BaCa2In6O12 (P-6, #174) was studied in r2SCAN meta-GGA, where its n(O 2p) per atom summed over filled states equals 5.1 and its O 2p-band center vs. VBM (occupied states) equals -1.55 eV.
LaAu2Al (Pnma) was studied in r2SCAN meta-GGA, where its n(Al 3p) per atom summed over filled states equals 2.4 and its EF-referenced center of mass of the occupied Al 3p partial DOS equals -3.03 eV.
Within r2SCAN meta-GGA, Sc2WRh9 (P4/mmm, #123) is found to have a n(Sc 3d) per atom summed over filled states of 1.8, an EF-referenced center of mass of the occupied Sc 3d partial DOS of -2.45 eV, a n(W 5d) per atom summed over filled states of 4.7, an EF-referenced center of mass of the occupied W 5d partial DOS of -3.58 eV, a n(Rh 4d) per atom summed over filled states of 8.2 and an EF-referenced center of mass of the occupied Rh 4d partial DOS of -2.74 eV.
CuClF10 (P21/c, #14) was studied in r2SCAN+rVV10, where its n(Cu 3d) per atom summed over filled states equals 8.8, its Cu 3d-band center vs. VBM (occupied states) equals -2.24 eV, its n(Cl 3p) per atom summed over filled states equals 1.7, its Cl 3p-band center vs. VBM (occupied states) equals -11.59 eV, its n(F 2p) per atom summed over filled states equals 5.3 and its F 2p-band center vs. VBM (occupied states) equals -4.14 eV.
Within r2SCAN meta-GGA, SrMnSbF (P4/nmm, #129) is found to have a n(F 2p) per atom summed over filled states of 5.8 and a F 2p-band center vs. VBM (occupied states) of -6.34 eV.
Zr3Cu4Si2 (P-62m) was studied in r2SCAN meta-GGA, where its n(Zr 4d) per atom summed over filled states equals 3.3, its EF-referenced center of mass of the occupied Zr 4d partial DOS equals -2.47 eV, its n(Cu 3d) per atom summed over filled states equals 9.7, its EF-referenced center of mass of the occupied Cu 3d partial DOS equals -3.47 eV, its n(Si 3p) per atom summed over filled states equals 3.2 and its EF-referenced center of mass of the occupied Si 3p partial DOS equals -3.31 eV.
BaSrMgAsP (Cmc21, #36) was studied in r2SCAN+rVV10, where its n(P 3p) per atom summed over filled states equals 5.0 and its P 3p-band center vs. VBM (occupied states) equals -1.43 eV.
ordered In0.875Al0.125As (F-43m, #216) was studied in r2SCAN+rVV10, where its n(As 4p) per atom summed over filled states equals 3.8 and its As 4p-band center vs. VBM (occupied states) equals -2.58 eV.
Within r2SCAN meta-GGA, SrAg2GaGe (Imm2, #44) is found to have a n(Ge 4s) per atom summed over filled states of 1.5, an EF-referenced center of mass of the occupied Ge 4s partial DOS of -8.65 eV, a n(Ge 4p) per atom summed over filled states of 3.4 and an EF-referenced center of mass of the occupied Ge 4p partial DOS of -2.78 eV.
Within r2SCAN+rVV10, RbTl2ScBr6 (R-3) is found to have a n(Br 4p) per atom summed over filled states of 5.5 and a Br 4p-band center vs. VBM (occupied states) of -1.41 eV.
Within r2SCAN+rVV10, Pb7SBr12 (R-3, #148) is found to have a n(Pb 6s) per atom summed over filled states of 2.0, a Pb 6s-band center vs. VBM (occupied states) of -6.68 eV, a n(Pb 6p) per atom summed over filled states of 1.4, a n(S 3p) per atom summed over filled states of 4.8, a S 3p-band center vs. VBM (occupied states) of -1.70 eV and a n(Br 4p) per atom summed over filled states of 5.4.
Within r2SCAN+U, Li2FeRh3O8 (R-3m) is found to have a n(Fe 3d) per atom summed over filled states of 5.7, an EF-referenced center of mass of the occupied Fe 3d partial DOS of -6.15 eV, a n(Rh 4d) per atom summed over filled states of 7.1, an EF-referenced center of mass of the occupied Rh 4d partial DOS of -2.80 eV, a n(O 2p) per atom summed over filled states of 4.9 and an EF-referenced center of mass of the occupied O 2p partial DOS of -3.87 eV.
Within r2SCAN meta-GGA, TiNbPd2 (P4/mmm, #123) is found to have a n(Ti 3d) per atom summed over filled states of 2.8, an EF-referenced center of mass of the occupied Ti 3d partial DOS of -1.83 eV, a n(Nb 4d) per atom summed over filled states of 4.2, an EF-referenced center of mass of the occupied Nb 4d partial DOS of -2.17 eV, a n(Pd 4d) per atom summed over filled states of 9.2 and an EF-referenced center of mass of the occupied Pd 4d partial DOS of -3.79 eV.
C15H11Br2MnN3 (C2/c, #15) was studied in r2SCAN+rVV10, where its n(H 1s) per atom summed over filled states equals 0.6, its H 1s-band center vs. VBM (occupied states) equals -6.83 eV, its n(Br 4p) per atom summed over filled states equals 5.7 and its Br 4p-band center vs. VBM (occupied states) equals -2.09 eV.
Within r2SCAN+U, NiGeAsO6 (P-31c, #163) is found to have a n(As 4s) per atom summed over filled states of 0.7, an EF-referenced center of mass of the occupied As 4s partial DOS of -9.77 eV, a n(As 4p) per atom summed over filled states of 1.1, an EF-referenced center of mass of the occupied As 4p partial DOS of -5.71 eV, a n(O 2p) per atom summed over filled states of 4.9 and an EF-referenced center of mass of the occupied O 2p partial DOS of -3.13 eV.
α-PdCl2 (Pnnm) was studied in r2SCAN+rVV10, where its n(Pd 4d) per atom summed over filled states equals 8.8, its Pd 4d-band center vs. VBM (occupied states) equals -1.96 eV, its n(Cl 3p) per atom summed over filled states equals 5.3 and its Cl 3p-band center vs. VBM (occupied states) equals -3.40 eV.
Within r2SCAN meta-GGA, La5ScZn6 (Immm, #71) is found to have a n(La 5d) per atom summed over filled states of 2.7, an EF-referenced center of mass of the occupied La 5d partial DOS of -1.58 eV, a n(La 4f) per atom summed over filled states of 0.2, an EF-referenced center of mass of the occupied La 4f partial DOS of -0.92 eV, a n(Sc 3d) per atom summed over filled states of 1.9 and an EF-referenced center of mass of the occupied Sc 3d partial DOS of -1.31 eV.
Within r2SCAN+rVV10, RbKSnSe2S (P-1, #2) is found to have a n(Sn 5p) per atom summed over filled states of 2.1, a n(Se 4p) per atom summed over filled states of 4.9, a Se 4p-band center vs. VBM (occupied states) of -0.88 eV, a n(S 3p) per atom summed over filled states of 4.8 and a S 3p-band center vs. VBM (occupied states) of -2.05 eV.
Within r2SCAN meta-GGA, Cu6Al (R-3, #148) is found to have a n(Cu 3d) per atom summed over filled states of 9.8, an EF-referenced center of mass of the occupied Cu 3d partial DOS of -3.15 eV, a n(Al 3p) per atom summed over filled states of 2.8 and an EF-referenced center of mass of the occupied Al 3p partial DOS of -4.34 eV.
Within r2SCAN meta-GGA, V4W3Fe (P4/mmm) is found to have a n(V 3d) per atom summed over filled states of 3.9, an EF-referenced center of mass of the occupied V 3d partial DOS of -1.83 eV, a n(W 5d) per atom summed over filled states of 5.1, an EF-referenced center of mass of the occupied W 5d partial DOS of -2.32 eV, a n(Fe 3d) per atom summed over filled states of 6.7 and an EF-referenced center of mass of the occupied Fe 3d partial DOS of -2.75 eV.
Within r2SCAN meta-GGA, VCrC (P3m1, #156) is found to have a n(V 3d) per atom summed over filled states of 3.8, an EF-referenced center of mass of the occupied V 3d partial DOS of -2.60 eV, a n(Cr 3d) per atom summed over filled states of 5.1, an EF-referenced center of mass of the occupied Cr 3d partial DOS of -2.54 eV, a n(C 2p) per atom summed over filled states of 3.2 and an EF-referenced center of mass of the occupied C 2p partial DOS of -4.96 eV.
Within r2SCAN meta-GGA, Y4ZnGa3 (P4/mmm) is found to have a n(Ga 4p) per atom summed over filled states of 2.3 and an EF-referenced center of mass of the occupied Ga 4p partial DOS of -2.00 eV.
Within r2SCAN meta-GGA, CeRh2Si2 (I4/mmm, #139) is found to have a n(Si 3p) per atom summed over filled states of 2.7 and an EF-referenced center of mass of the occupied Si 3p partial DOS of -3.78 eV.
V2Pd8In (C2/m, #12) was studied in r2SCAN meta-GGA, where its n(V 3d) per atom summed over filled states equals 3.7, its EF-referenced center of mass of the occupied V 3d partial DOS equals -1.85 eV, its n(Pd 4d) per atom summed over filled states equals 9.3, its EF-referenced center of mass of the occupied Pd 4d partial DOS equals -3.03 eV, its n(In 5s) per atom summed over filled states equals 1.1 and its EF-referenced center of mass of the occupied In 5s partial DOS equals -6.28 eV.
TaSbO5 (P21/m, #11) was studied in r2SCAN meta-GGA, where its n(O 2p) per atom summed over filled states equals 5.0 and its O 2p-band center vs. VBM (occupied states) equals -2.27 eV.
CoNiAl2 (P4/mmm, #123) was studied in r2SCAN meta-GGA, where its n(Co 3d) per atom summed over filled states equals 8.0, its EF-referenced center of mass of the occupied Co 3d partial DOS equals -2.12 eV, its n(Ni 3d) per atom summed over filled states equals 8.9, its EF-referenced center of mass of the occupied Ni 3d partial DOS equals -2.52 eV, its n(Al 3p) per atom summed over filled states equals 2.4 and its EF-referenced center of mass of the occupied Al 3p partial DOS equals -4.46 eV.
Within r2SCAN meta-GGA, ZrTiSbP (P63mc, #186) is found to have a n(Sb 5p) per atom summed over filled states of 3.6, an EF-referenced center of mass of the occupied Sb 5p partial DOS of -2.93 eV, a n(P 3p) per atom summed over filled states of 3.8 and an EF-referenced center of mass of the occupied P 3p partial DOS of -4.03 eV.
Within r2SCAN+rVV10, InGa2Se4 (P-42m, #111) is found to have a n(Se 4p) per atom summed over filled states of 4.4 and an EF-referenced center of mass of the occupied Se 4p partial DOS of -4.63 eV.
Pt9Al2Sn (P4/mmm, #123) was studied in r2SCAN meta-GGA, where its n(Sn 5p) per atom summed over filled states equals 2.5 and its EF-referenced center of mass of the occupied Sn 5p partial DOS equals -5.23 eV.
K2BaCeO4 (P2/m, #10) was studied in r2SCAN meta-GGA, where its n(K 3p) per atom summed over filled states equals 6.0, its K 3p-band center vs. VBM (occupied states) equals -12.67 eV, its n(Ba 5p) per atom summed over filled states equals 5.9, its Ba 5p-band center vs. VBM (occupied states) equals -10.42 eV, its n(Ce 5d) per atom summed over filled states equals 1.5 and its Ce 5d-band center vs. VBM (occupied states) equals -1.71 eV.
Na2ZrGeO5 (P21/c, #14) was studied in r2SCAN meta-GGA, where its n(O 2p) per atom summed over filled states equals 5.1 and its O 2p-band center vs. VBM (occupied states) equals -2.06 eV.
Hf4Rh5Pt (C2/m) was studied in r2SCAN meta-GGA, where its n(Hf 5d) per atom summed over filled states equals 2.8, its EF-referenced center of mass of the occupied Hf 5d partial DOS equals -3.39 eV, its n(Rh 4d) per atom summed over filled states equals 8.3, its EF-referenced center of mass of the occupied Rh 4d partial DOS equals -3.09 eV, its n(Pt 5d) per atom summed over filled states equals 8.9 and its EF-referenced center of mass of the occupied Pt 5d partial DOS equals -4.20 eV.